formula & space group & case & method & remark & isotropic ²⁹Si hyperfine coupling a [MHz] & axial ²⁹Si hyperfine coupling b (A∥ = a + 2b) [MHz] \\
\hline
4H-SiC & P63mc & O on C's site next to interstitial F, 4H polytype, charge 0, spin 1/2, on the quasi-cubic site of C, about Cs symmetry, nucleus: Si with 4 C at 1.88 to 1.89 Å, 5.0 Å from the atom with the most spin, mean of 2 alike & r2SCAN on HSE06 geometries & the isotropic part lacks core polarization & -24.6 & -0.90 \\
α-quartz O$_2$Si & P3$_2$21, No. 154 & O$_\text{i}$, charge +1, spin 1/2, about C1 symmetry, nucleus: Si with 4 O at 1.58 to 1.77 Å, 2.65 Å from the atom with the most spin & DD-PBE0 on HSE06 geometries & the isotropic part lacks core polarization & 13.1 & -0.64 \\
diamond cubic Si & Fd$\bar{3}$m, No. 227 & Si$_\text{i}$-Ge$_\text{Si}$ complex, charge +1, spin 1/2, about Cs symmetry, nucleus: Si with 6 Si at 2.41 to 2.53 Å, part of the defect and with the most spin & PBEsol on HSE06 geometries & this charge is never the stable one; the isotropic part lacks core polarization & -50.9 & -19.5 \\
beta-N$_4$Si$_3$ & P6$_3$/m, No. 176 & O$_\text{N}$-B$_\text{Si}$ complex, charge -1, spin 1/2, on the N site with 3 Si at a mean 1.74 Å, about C1 symmetry, nucleus: Si with 4 N at 1.70 to 1.76 Å, 3.1 Å from the atom with the most spin & r2SCAN on HSE06 geometries & this charge is never the stable one; the isotropic part lacks core polarization & -140 & -5.71 \\